First-principles data

bare (10-10) β-Si3N4, surface N atom (bonded to 3 Si; 2.0 Å below the adsorbate-free surface's top heavy atom) beside reacted ZrCl4 (split into Cl2Zr (on N and Si) and 2 × Cl (on Si)), adsorption density 0.76 nm⁻²
functional: r2SCAN ΔSCF on r2SCAN+rVV10 geometries
remark: its lab check passed, but had no case like this; other products may be lower
N 1s binding energy (referenced to the vacuum level of the adsorbate-free surface, calibrated to one measured line): 403.68 eV
N 1s binding energy shift relative to the substrate peak: 0.17 eV
initial-state term of ΔE_B(N 1s) relative to the substrate line: 0.35 eV
final-state component of the N 1s CLS (referenced to the substrate line): -0.18 eV

clean (10-10)-oriented GaN surface, N atom (in C2H6N; bonded to 2 C, and to Ga of the surface) of reacted SiH(NMe2)3 (split into C4H13N2Si (on Ga and N) and C2H6N (on Ga)), adsorption density 1.01 nm⁻²
functional: HSE06 ΔSCF on r2SCAN+rVV10 geometries
remark: its lab check passed, but had no case like this; other products may be lower
N 1s binding energy (referenced to the vacuum level of the adsorbate-free surface, calibrated to one measured line): 402.59 eV
N 1s binding energy shift relative to the substrate peak: 0.80 eV

TiN(111), with a full layer of NH in the places of the next N, N atom (in NH3, which has no bond to the surface; bonded to 3 H; accepting an H bond from N, donating an H bond to N) of reacted NH2 (turned into NH3 (with H from the slab, with no bond to the surface)), coverage 1.08 per nm²
functional: PBEsol ΔSCF on r2SCAN+rVV10 geometries
remark: its lab check passed, but had no case like this; an idealized termination; other products may be lower; a charge-transfer final state, so the main line may lie higher
N 1s BE (vs. E_F, one-point calibration to experiment): 399.70 eV
N 1s binding energy shift relative to the substrate peak: 2.26 eV

hydroxylated (-111) surface of monoclinic ZrO2 with 4.5 bridging OH groups per nm², N atom (bonded to H, C and Si, and to Zr of the surface) of intact adsorbed SiH2(NHtBu)2, adsorption density 0.75 nm⁻²
functional: HSE06 ΔSCF on r2SCAN+rVV10 geometries
remark: its lab check passed, but had no case like this; a bond of the surface opens
N 1s binding energy (referenced to the vacuum level of the adsorbate-free surface, calibrated to one measured line): 403.06 eV

clean C54 TiSi2(001) surface, N atom (bonded to 2 C and Ta; N-C 1.43 to 1.45 Å, N-Ta 2.04 Å; one of 4 alike) of intact adsorbed Ta(NMe2)5, adsorption density 0.64 nm⁻²
functional: r2SCAN ΔSCF on r2SCAN+rVV10 geometries
remark: its lab check passed, but had no case like this; the thin slab distorts; the surface is metastable, as it has a lower form; at best metastable, as a reacted form is lower; the hole is probably overscreened in this small cell
N 1s BE (vs. E_F, one-point calibration to experiment): 398.54 eV

Ge(100)-2×1 surface saturated with H–Ge–Ge–SH dimers, all oriented the same way within a row, N atom (in C6H18HfN3; bonded to 2 C and Hf; one of 3 alike) of the adsorbed product of the step S-H* + Hf(NMe2)4 → S-Hf(NMe2)3* + HNMe2, adsorption density 0.78 nm⁻²
functional: PBEsol ΔSCF on r2SCAN+rVV10 geometries
remark: its lab check passed, but had no case like this; the product may have lower forms
N 1s binding energy (referenced to the vacuum level of the adsorbate-free surface, calibrated to one measured line): 403.06 eV

clean (010) face of orthorhombic NiSi (Pnma, shortest axis b), N atom (bonded to 2 C and Ta, and to Ni of the surface) of intact adsorbed Ta(NMe2)5, adsorption density 0.44 nm⁻²
functional: RPBE ΔSCF on r2SCAN+rVV10 geometries
remark: its lab check passed, but had no case like this; the thin slab distorts; the surface is metastable, as it has a lower form; at best metastable, as a reacted form is lower
N 1s BE (vs. E_F, one-point calibration to experiment): 398.56 eV

wurtzite (B4) ZnO with a bare (10-10) surface, N atom (in C6H18N3Sn; bonded to 2 C and Sn) of the adsorbed product of the step Sn(NMe2)4 → Sn(NMe2)3* + NMe2*, adsorption density 0.75 nm⁻²
functional: HSE06 ΔSCF on r2SCAN+rVV10 geometries
remark: its lab check passed, but had no case like this; the product may have lower forms
N 1s binding energy (referenced to the vacuum level of the adsorbate-free surface, calibrated to one measured line): 403.50 eV